Calculations on the hydrogen-gallium pair (Hᵢ–Ga_Si) in 4H-carborundum (4H polytype, charge -1, spin 1/2, on the quasi-cubic site of Si, about Cs symmetry, nucleus: Si with 4 C at 1.87 to 1.91 Å and 1 H at 1.95 Å, 1.95 Å from the atom with the most spin, mean of 2 alike) with DD-PBE0 on HSE06 geometries (remark: this charge is never the stable one; the isotropic part lacks core polarization) yield a ²⁹Si isotropic hyperfine coupling constant of -32.0 MHz and a ²⁹Si anisotropic hyperfine parameter b (with A∥ = a + 2b) of 0.44 MHz.